Crystal	Space group	Case	Functional	Remark	Result
α-quartz SiO2	P3221	Ga on Si's site, charge 0, spin 1/2, about C1 symmetry, nucleus: Si with 4 O at 1.60 to 1.63 Å, 3.53 Å from the atom with the most spin	PBEsol on HSE06 geometries	HSE06, which gave the structure, may spread the hole too far; the isotropic part lacks core polarization	isotropic part of the ²⁹Si hyperfine tensor 3.23 MHz; ²⁹Si dipolar hyperfine coupling T (A∥ = a_iso + 2T) -0.39 MHz
the reaction Si(CH3)(N(CH3)2)* → N(CH3)2* + SiCH3* on Mo(110)	-	-	r²SCAN+rVV10//rev-vdW-DF2	not checked against measurements	energy of reaction with all species adsorbed separately -0.62 eV
6-layer stack of InSe in AbbA BccB CaaC AbbA BccB CaaC stacking	-	sites labeled bottom to top, uppercase for anions and lowercase for cations	HSE06 on r²SCAN+rVV10 geometries	not checked against measurements	layer 6 contribution to the VBM (layers counted from the bottom) 6 %; vacuum-aligned CBM at the Gamma point (top-side vacuum reference) -4.467 eV; CBM weight on layer 1 from the bottom 8 %; CBM weight on layer 2 from the bottom 16 %; CBM weight on layer 3 from the bottom 22 %; CBM weight on layer 4 from the bottom 23 %
amorphous In-Ga-Zn oxide (In:Ga:Zn = 1:1:4)	-	O atom (neighbours Ga at 1.85 Å (which has 4 O), Ga at 1.85 Å (3 O), Zn at 1.98 Å (5 O); 3.0 Å from the defect) at an O vacancy (charge +1; the missing O was bonded to 1 Ga and 2 Zn; nearest metals Ga at 1.8 Å, Zn at 2.0 Å, Zn at 2.3 Å, Zn at 3.1 Å and Zn at 3.1 Å)	LAK on r²SCAN geometries	a learned potential made the glass; this form is never the stable one in HSE06	atomic s spin population ρs in the PAW sphere 0.005 electrons; p-electron spin moment of the atom within its PAW sphere 0.047 electrons
gaseous Cu(N2)	-	name: (dinitrogen)copper	ωB97X-D3(BJ)	-	zero-point vibrational energy 0.160 eV
gaseous AsF3	-	name: arsenic trifluoride	PBE0-D3(BJ)//ωB97X-D3(BJ)	-	first vertical ionization energy 12.68 eV
otherwise clean silicon (001)-(2×1) surface	-	reaction H* + H* → H2(g) (recombinative desorption) at neighbouring atoms of two dimers in one row (Si-H and Si-H), slab model with a 2.36 nm² lateral cell	RPBE//r²SCAN+rVV10	not checked against measurements; a bare dimer is flat rather than buckled in some state; includes a rearrangement after desorption; the reference surface relaxed to a lower form	energy required to desorb the gaseous product -0.53 eV
NO adsorbed on 4H-SiC(0001), with one H on each top Si atom	-	coverage 1.02 per nm², reacted: NOH (with H from the surface, on Si)	ωB97M-V//r²SCAN+rVV10	not checked against measurements; other products may be lower	adsorption energy of the reacted state relative to the gas-phase molecule (negative if exothermic) -1.15 eV
amorphous oxide of In and Ga in the atomic ratio 3:1	-	In atom (bonded to 4 O; to 5 O without the defect; 2.17 Å from the defect) at an O vacancy holding one H (charge -1; as H on metal; the missing O was bonded to 4 In; nearest metals Ga at 1.6 Å, In at 2.2 Å, In at 2.3 Å, In at 2.6 Å and In at 3.7 Å)	HSE06 on r²SCAN geometries	such values missed their lab check, which had only other elements; a learned potential made the glass; it may ionize in a larger cell; metals trap two of the electrons, and in HSE06 such forms are almost never as stable as charge +1	¹¹⁵In C_Q 345 MHz
a single H adatom on Cu(100)	-	-	transition-state theory on PBEsol with r²SCAN+rVV10's prefactor	the same calculation in r2SCAN+rVV10 missed its lab check on barriers; only a scale, as the barrier is under 3 kT	rate constant k_hop(400 °C) per path, easiest direction 1.9e+11 s⁻¹
wurtzite-structure GaN containing 12.5 at.% calcium and 12.5 at.% titanium relative to total cations	-	relaxed lattice parameters and positions (zero stress), one Ga36Ca6Ti6N48 SQS, no configurational averaging	hybrid DFT (HSE06)	this method missed its lab check	computed band-gap energy (counting any defect levels) 2.6 eV
amorphous In-Ga-Zn oxide (In:Ga:Zn = 4:2:3)	-	O atom (neighbours Ga at 1.87 Å (which has 3 O), Zn at 1.97 Å (4 O), Zn at 2.01 Å (4 O), In at 2.44 Å (6 O); 2.86 Å from the defect) at an O vacancy (charge +1; the missing O was bonded to 1 In, 1 Ga and 1 Zn; nearest metals Ga at 1.7 Å, In at 2.3 Å, Zn at 2.4 Å, In at 2.9 Å and Zn at 3.2 Å)	LAK on r²SCAN geometries	a learned potential made the glass; it may ionize in a larger cell; this form is never the stable one in HSE06	atomic s spin population ρs in the PAW sphere 0.005 electrons; p-electron spin moment of the atom within its PAW sphere 0.053 electrons
the gas-phase ligand exchange MoH2Cp2 + Al(CH3)2Cl → MoHCp2Cl + AlH(CH3)2	-	-	ωB97X-D3(BJ)	-	length of the first reactant's molybdenum–hydrogen bond undergoing reaction 1.67 Å; MBO(Mo–H) for the reacting bond in the first reactant 0.84; q_Hirshfeld(Mo) in the first reactant 0.35 e; Al–Cl interatomic distance for the bond undergoing reaction in the second reactant 2.11 Å; Mayer bond index for the Al-Cl bond that reacts in the second reactant 1.14; Hirshfeld charge on Al in the second reactant 0.58 e
TiO2 (anatase, 8 f.u.) with 2 of the Ti sites occupied by Al and 1 of the O sites vacant	-	lowest arrangement found, (101) film at 0% biaxial strain, space group P-1, the ideal anatase cell's axes	DFT-PBEsol	the same calculation in r2SCAN+rVV10 missed its lab check; the anatase cell is partly reconstructed; for one orientation of the dopants; r2SCAN+rVV10 missed a lab check of how strain shifts anatase's soft mode	soft-mode wavenumber along a 355 cm-1; soft-mode frequency along the b axis 66 cm-1; soft-mode frequency along the c axis 66 cm-1; Δε_soft/ε_ion along a 0.11; fraction of the b-axis ionic permittivity due to the soft mode 0.19; soft-mode share of the c-axis lattice permittivity 0.13
gas-phase bond fission of V(O)H yielding VH + O	-	-	CCSD(T)//ωB97X-D3(BJ)	not checked against measurements; some of this molecule's thresholds have a large triples correction	0 K bond dissociation energy 6.65 eV
gaseous AlF3(NHMe2)	-	name: (dimethylamine)trifluoroaluminium	B2GP-PLYP-D3(BJ)//ωB97X-D3(BJ)	not checked against measurements; the ion is at best metastable	vertical detachment energy (VDE) of the anion as a loosely bound fragment complex 2.49 eV
sinoite (Si2N2O)	-	N-site vacancy (VN), charge -2, spin 1/2, about C1 symmetry, nucleus: Si with 1 O at 1.72 Å, 2 N at 1.88 to 1.98 Å and 2 Si at 2.36 to 2.37 Å, with the most spin	hybrid DFT (HSE06)	the isotropic part lacks core polarization	²⁹Si HFC Axx (principal value of smallest magnitude) -406 MHz; ²⁹Si A-tensor principal component of second-largest magnitude -410 MHz; silicon-29 hyperfine interaction along the principal axis of strongest coupling -479 MHz
the gas-phase dissociative ionization e⁻ + MoCl(NMe2) → MoCl + NMe2⁺ + 2 e⁻	-	-	B2GP-PLYP-D3(BJ)//ωB97X-D3(BJ)	not checked against measurements; a ground state's spin is unsure; the ion is taken intact, though it has a lower isomer	thermochemical threshold Eth(0 K) 11.96 eV
monoclinic HfO2	-	substitutional Ru impurity at the Hf site (RuHf), total spin moment of 3 μB in the +1 charge state and 2 μB in the 0 charge state	DFT (r2SCAN)	the host also self-traps holes; such energies were too low in their lab check	vertical transition energy for radiative hole capture, initial charge state 0 0.67 eV; vertical photoionization energy for hole emission from charge state +1 2.10 eV
CoSi2(111) (bare, Si-Co-Si termination)	-	Si atom (in C6H16NSi; bonded to 2 H and N, and to Co and Si of the surface) of reacted SiH3(NiPr2) (split into C6H16NSi (on Co and Si) and H (on Co and Si)), surface coverage 0.91 nm⁻²	r²SCAN ΔSCF on r²SCAN+rVV10 geometries	not checked against measurements; other products may be lower	Si 2p3/2 XPS chemical shift vs. Si bonded to 3 H and N in the free SiH3(NiPr2) molecule, corrected by adding the work function of the surface without the adsorbate -1.29 eV; initial-state part of the Si 2p3/2 shift (relative to Si bonded to 3 H and N in gaseous SiH3(NiPr2), after adding the adsorbate-free surface's work function) 1.50 eV; final-state (screening) part of the Si 2p3/2 shift (relative to Si bonded to 3 H and N in gaseous SiH3(NiPr2), after adding the adsorbate-free surface's work function) -2.79 eV
amorphous indium gallium zinc oxide with an atomic ratio of In:Ga:Zn = 2:1:1	-	O atom (bonded to 2 In and 1 Ga at 1.80 to 2.31 Å), no defects, quench #6	r²SCAN with semicore states	such values missed their lab check; a learned potential made the glass	¹⁷O quadrupolar coupling constant C_Q 4.87 MHz
amorphous InGaZnO4 (cooled at 3 K/ps)	-	O atom (neighbours Ga at 1.80 Å (which has 4 O), Zn at 1.94 Å (4 O), Zn at 1.99 Å (5 O); 3.3 Å from the defect) at an O vacancy (charge 0; the missing O was bonded to 2 In, 1 Ga and 1 Zn; nearest metals Ga at 1.5 Å, Zn at 1.8 Å, In at 2.0 Å, In at 2.5 Å and Zn at 3.3 Å)	r²SCAN ΔSCF	not checked against measurements; a learned potential made the glass	core-electron binding energy shift ΔCEBE of O 1s from the O mean in the defect-free film -0.24 eV
(3-dimethylaminopropyl)dimethylindium adsorbed on hydroxylated β-Ga2O3(010), with 5.8 terminal OH and 5.8 bridging OH per nm²	-	molecular adsorption, coverage 0.73 nm⁻²	r²SCAN+rVV10	partly dissociated, with a bond stretched by over 18%; a bond of the surface opens	shortest bond from adsorbate In to surface O 2.17 Å; shortest bond from adsorbate C to surface Ga 2.00 Å; largest In-C bond length change upon adsorption 1.266 Å; largest In-N bond length change upon adsorption 0.036 Å
hydroxylated m-ZrO2(-111) slab carrying 4.5 bridging OH per nm²	-	reaction O-H* + MoCp2H2 → O-MoH2(C5H5)* + CpH (MoCp2H2 = bis(cyclopentadienyl)dihydridomolybdenum), 1.33 nm² of surface per supercell	r²SCAN+rVV10	this method missed its lab check on barriers; includes a rearrangement of the surface	activation barrier relative to the adsorbed state 1.57 eV
reaction NiI(NH2)(g) + e⁻ → NiI⁺(g) + NH2(g) + 2e⁻	-	-	r²SCAN-D4//ωB97X-D3(BJ)	not checked against measurements; a ground state's spin is unsure	thermochemical threshold Eth(0 K) 11.34 eV
SiOCN (amorphous, 11 at% H, model formula Si40O40N18C10H14)	-	one Ar atom, most stable location in one simulation box, center-to-nearest-atom distance in undisturbed glass: 2.91 Å, shortest contact: Ar···H 2.90 Å	r²SCAN on r²SCAN+rVV10 geometries	not checked against measurements; the glass is a bond-switching model	solution energy (relative to the free gas, negative if bound) -0.09 eV
Si dangling bond back-bonded to three C atoms near the interface of SiO2 on the polar (0001) and (000-1) faces of 4H-SiC	-	0.8 Å into the 4H-SiC from interface 1, the Si face, (0001), of 4H-SiC against SiO2, total charge 0, reaction: Si-H + HCl → Si-Cl + H2	HSE06 + transition-state theory with a kT/h prefactor	one path at one site in one model; not checked against measurements	lg(kf/s⁻¹), ZPE-corrected, at 125 °C -6.0; lg(kf/s⁻¹), ZPE-corrected, at 400 °C 2.0; log10 kr (s⁻¹, ZPE-corrected, T = 125 °C) -4.0; log10 kr (s⁻¹, ZPE-corrected, T = 400 °C) 3.2
HNMe2 adsorbed on GaN(0001), with OH on three in four of the top Ga atoms and H2O on the rest	-	coverage 0.95 per nm², reacted: C2H8N (with H from the surface, unbound)	rev-vdW-DF2//r²SCAN+rVV10	not checked against measurements; the slab has an unscreened polarization field; the surface is metastable, as it has a lower form; other products may be lower	adsorption energy of the reacted state relative to the gas-phase molecule (negative if exothermic) -1.14 eV
WSi2	I4/mmm, no. 139	Sc substituting for W at the (110) stacking fault, displacement vector 1/4[1-11]	RPBE on r²SCAN geometries	not checked against measurements	segregation energy at the site closest to the fault plane (negative = bound) -0.431 eV
oxidation by aqueous H2O2 of the Si–Si bond in silicon modeled as a SiH2(OH)–SiH2OH cluster	-	multistep oxidation in 1 M etchant with 3 extra explicit solvent waters	ωB97M-V/C-PCM//B3LYP-D4	this method missed its lab check; the change with temperature is unreliable	log10(k_Eyring/s⁻¹) per bond at 80 °C with 1 mol/L etchant -1.5
an O vacancy with added N near the interface of amorphous SiO2 on amorphous InGaZnO4 (model 2)	-	0.4 Å into the amorphous SiO2 from interface 1	HISS	one site in one model; shallow levels aren't counted	preferred charge state for a Fermi level at the valence band top of amorphous InGaZnO4 1 e; stable charge state at the CBM of amorphous InGaZnO4 -1 e
gaseous GaH3	-	name: gallium trihydride	CCSD(T)//ωB97X-D3(BJ)	not checked against measurements	IE_ad (cation made up of loosely associated fragments) 10.29 eV; EA_v 0.18 eV; EA (adiabatic) 0.30 eV; vertical electron detachment energy of the anion 0.82 eV